HISS predicts that oxygen vacancy near the a-HfO2/a-SiO2 interface (model 2) (0.3 Å deep in a-HfO2, measured from interface 1) (remark: one site in one model; a lower structure may be missing; the same calculation in HSE06 missed its lab check) has a thermodynamic transition level ε(+2/0) relative to the valence band maximum of amorphous HfO2 of 4.10 eV. PBEsol ΔSCF on r²SCAN+rVV10 geometries predicts that a C atom (in C11H10Co2O5; bonded to O and Co; one of 3 alike) of the adsorbed product of the step CCTBA → CO* + C11H10Co2O5* (CCTBA dissociates at its Co-C bond) on clean (111) surface of iridium (θ = 0.98 nm⁻²) (remark: not checked against measurements; the product may have lower forms; a charge-transfer final state, so the main line may lie higher) has a core-level C 1s binding-energy shift (relative to C bonded to O and Co in gaseous CCTBA, a mean over 6 such atoms, after adding the adsorbate-free surface's work function) of -1.37 eV. LAK on r²SCAN geometries predicts that a Zn atom (bonded to 4 O; 3.51 Å from the defect) at interstitial H (charge -1; as a hydroxyl; nearest metals Zn at 2.3 Å, Zn at 2.6 Å, In at 2.7 Å, In at 2.7 Å and In at 3.0 Å) in indium zinc oxide (amorphous, 5 In per 1 Zn) (remark: such values missed their lab check; a learned potential made the glass; it may ionize in a larger cell; metals trap two of the electrons, and in HSE06 such forms are almost never as stable as charge +1; includes a lasting rearrangement of the glass) has a ⁶⁷Zn NQCC (C_Q) of -23.3 MHz. r²SCAN+rVV10//rev-vdW-DF2 predicts that CH2CHCH2 on the Al/Ir-terminated (110) surface of IrAl at an initial Al(CH3) coverage of 5.9 nm⁻² (in-plane cell area 1.02 nm²) (remark: the same calculation in rev-vdW-DF2 missed its lab check on clean surfaces) has an E_form using CH4 gas and H2 gas as references of 4.43 eV. r²SCAN on r²SCAN+rVV10 geometries gives a slab model of the orthorhombic Pca21 HfO2 (010) surface (free-standing, 6 cation layers) (P ∥ c, bare 2×1 slab cell, 2 Gd-for-Hf substitution(s) and 1 O vacancy per 53 Å², dopants mid-film) (remark: not checked against measurements; includes the doped film's leaving its phase; its sign can depend on which middle layer the dopants took) a vacuum-level shift on doping at the face where the level was initially higher minus that at the face where it was initially lower of -0.36 eV. rev-vdW-DF2 gives the surface reaction HCHO_ads → HCO_ads + H_ads on Ru(0001) with 2.9 × 10¹⁴ cm⁻² of preadsorbed PF3 (in-plane cell area 1.02 nm²) (remark: this method missed its lab check on clean surfaces' barriers) a forward activation barrier from the adsorbed reactant of 0.18 eV, a transition-state energy relative to the separately adsorbed products of 0.54 eV and a ΔΔE_TS (covered − clean, each vs. gas phase) of 0.02 eV. r2SCAN gives a Ga dangling bond with three N back-bonds plus an added H atom near the interface between SiO2 and the polar faces of GaN (in the GaN, 0.6 Å away from interface 1 with SiO2, gallium face (0001)) (remark: one site in one model; shallow levels aren't counted; a lower structure may be missing; a form with H as a separate proton is probably lower) a charge state with the lowest formation energy at every Fermi level in the GaN gap of 0.00 e. r2SCAN gives Al on Hf's site next to interstitial Cu in monoclinic HfO2 (P21/c) (charge +2, atom: O with 1 Cu at 1.81 Å, 1 Al at 2.19 Å and 2 Hf at 2.26 to 2.28 Å, 1.8 Å from the defect) a ground-state Bader charge of O of -1.19 e and a Δq_Bader(O) relative to the pristine bulk of 0.11 e.